Formula & Space group & Case & Functional & Remark & Result \\
\hline
RuSi$_{4}$P$_{4}$ & P1 & v$_{Ru}$ defect, growth conditions most conducive to defect formation & r²SCAN with HSE06 band edges & - & formation energy with Fermi level at valence band top (charge +1) 2.77 eV; formation energy with Fermi level at valence band top (charge 0) 2.67 eV; formation energy with Fermi level at valence band top (charge -1) 4.02 eV; formation energy with Fermi level at valence band top (charge -2) 5.70 eV \\
TbPtSb & F-43m & H$_{i}$ defect, growth conditions most conducive to defect formation & r²SCAN with HSE06 band edges & - & formation energy with Fermi level at valence band top (charge +1) 1.53 eV; formation energy with Fermi level at valence band top (charge -1) 2.03 eV \\
Cu2ZnSnS4 & I-42m & Zn on Cu's site, in the growth that favours it most & r²SCAN with HSE06 band edges & - & formation energy with Fermi level at valence band top (charge +1) -0.18 eV; formation energy with Fermi level at valence band top (charge 0) 0.96 eV \\
Y(SeO$_{3}$)F & P2$_{1}$/m & H$_{i}$ defect, growth conditions most conducive to defect formation & r²SCAN with HSE06 band edges & - & formation energy with Fermi level at valence band top (charge +1) -1.31 eV; formation energy with Fermi level at valence band top (charge 0) 1.41 eV; formation energy with Fermi level at valence band top (charge -1) 4.54 eV \\
chalcostibite-type CuSbSe$_{2}$ & - & Cr$_{Cu}$ defect, growth conditions most conducive to defect formation & r²SCAN+rVV10 with HSE06 band edges & - & formation energy with Fermi level at valence band top (charge +2) 1.07 eV; formation energy with Fermi level at valence band top (charge +1) 1.01 eV; formation energy with Fermi level at valence band top (charge 0) 1.66 eV \\
cubic antiperovskite Ca$_{3}$GeO & Pm-3m & La$_{Ca}$ defect, growth conditions most conducive to defect formation & r²SCAN with HSE06 band edges & - & formation energy with Fermi level at valence band top (charge +1) 0.25 eV; formation energy with Fermi level at valence band top (charge 0) 0.74 eV \\
BiScS$_{3}$ & P2$_{1}$/m & Sm$_{Bi}$ defect, growth conditions most conducive to defect formation & r²SCAN+rVV10 with HSE06 band edges & - & formation energy with Fermi level at valence band top (charge +3) 0.80 eV; formation energy with Fermi level at valence band top (charge +2) 0.58 eV; formation energy with Fermi level at valence band top (charge 0) 0.31 eV \\
Ca6SnO8 & Fm-3m & Ca vacancy, in the growth that favours it most & r²SCAN with HSE06 band edges & further charges may be stable & formation energy with Fermi level at valence band top (charge -2) 6.76 eV \\
InGa$_{7}$O$_{12}$ & P-1 & H$_{i}$ defect, growth conditions most conducive to defect formation & r²SCAN with HSE06 band edges & - & formation energy with Fermi level at valence band top (charge +1) -2.21 eV; formation energy with Fermi level at valence band top (charge 0) 1.69 eV; formation energy with Fermi level at valence band top (charge -1) 6.19 eV \\
CaCuSF & P4/nmm & Mg$_{Cu}$ defect, growth conditions most conducive to defect formation & r²SCAN with HSE06 band edges & further charges may be stable & formation energy with Fermi level at valence band top (charge +1) 0.69 eV; formation energy with Fermi level at valence band top (charge -1) 6.17 eV \\
WSeS & P-3m1 & N$_{Se}$ defect, growth conditions most conducive to defect formation & r²SCAN+rVV10 with HSE06 band edges & - & formation energy with Fermi level at valence band top (charge 0) 1.26 eV; formation energy with Fermi level at valence band top (charge -1) 1.47 eV \\
ScSb3Te6 & R-3m & Sb on Te's site, site 6c at 0 0 0.21, in the growth that favours it most & r²SCAN+rVV10 with HSE06 band edges & - & formation energy with Fermi level at valence band top (charge +1) 0.84 eV; formation energy with Fermi level at valence band top (charge 0) 0.75 eV; formation energy with Fermi level at valence band top (charge -1) 0.76 eV \\